{"compound": "amorphous In-Ga-Zn-O (In:Ga:Zn = 1:1:2)", "system": "36 Zn atoms, quenched sample no. 7, free of defects", "method": "LAK on r2SCAN geometries", "remark": "such values missed their lab check; a learned potential made the glass", "mean absolute ⁶⁷Zn quadrupolar coupling constant C_Q over all sites [MHz]": 25.2, "mean zinc-67 quadrupolar coupling magnitude C_Q for the 33 atoms with 4 oxygen nearest neighbours [MHz]": 24.8}
{"compound": "amorphous In-Ga-Zn-O (In:Ga:Zn = 10:1:1)", "system": "6 Zn atoms, quenched sample no. 5, free of defects", "method": "r2SCAN with semicore states", "remark": "such values missed their lab check; a learned potential made the glass", "mean absolute ⁶⁷Zn quadrupolar coupling constant C_Q over all sites [MHz]": 20.8, "mean zinc-67 quadrupolar coupling magnitude C_Q for the 3 atoms with 4 oxygen nearest neighbours [MHz]": 21.9, "mean zinc-67 quadrupolar coupling magnitude C_Q for the 3 atoms with 5 oxygen nearest neighbours [MHz]": 19.6}